Computed values

According to r2SCAN molecular dynamics, one impact of a neutral 25 eV He atom on clean Si(100)-p(2×2) asymmetric-dimer surface after addition of 13.5 F/nm² (incidence ⊥ surface, F 0.72 Å off the incident axis at height 1.0 Å, Si 1.81 Å off it at depth 0.2 Å, slab T = 0 K, depth from the top host atom (+ below, − above)) (remark: one trajectory, not a mean) has a depth of the projectile (at 0.4 fs) of -3.70 Å, a depth of the projectile (at 2.2 fs) of -3.05 Å, a depth of the projectile (at 4.1 fs) of -2.40 Å, a depth of the projectile (at 6 fs) of -1.79 Å, a depth of the projectile (at 8.6 fs) of -1.19 Å and a depth of the projectile (at 10.8 fs) of -0.81 Å.